compound, case, method, remark, result
vacuum-separated HfO2 (111) slab containing 5 cation layers and constructed from the monoclinic structure (space group P21/c), after adsorption of 4 HF per 49 Å² on each of the two surfaces, PBEsol on r²SCAN+rVV10 geometries, not checked against measurements; sensitive to the arrangement of H, magnitude of the vacuum-level step across the film 0.00 eV
"substrate-free ZrO2 film with a thickness of 6 cation layers, cut parallel to the (100) plane of the polar Pca21 crystal", "c as the polar axis, uptake of 2 HF per surface in a 26 Å² cell", HSE06 on r²SCAN+rVV10 geometries, not checked against measurements; sensitive to the arrangement of H, "magnitude of the vacuum-level step across the film 0.00 eV; ionization energy shift with respect to the bare film (referenced to the bulk band edge, average of both faces) -0.12 eV"
self-supporting (101)-cut sheet of tetragonal anatase (I41/amd) TiO2 made up of 4 layers of cations, "2×1 supercell, 2 × (NH substituted for O) per 39 Å² cell on each surface", HSE06 on r²SCAN+rVV10 geometries, not checked against measurements; sensitive to the arrangement of H, "magnitude of the vacuum-level step across the film 0.01 eV; ionization energy shift with respect to the bare film (referenced to the bulk band edge, average of both faces) -1.35 eV"
a free-standing (001) film of 6 cation layers cut from monoclinic (P21/c) Hf0.5Zr0.5O2, "Hf and Zr in alternate planes, with 1 HCl taken up on each face per 27 Å² cell", r²SCAN+rVV10, not checked against measurements; sensitive to the arrangement of H, "magnitude of the vacuum-level step across the film 0.67 eV; ionization energy shift with respect to the bare film (referenced to the bulk band edge, average of both faces) 0.11 eV"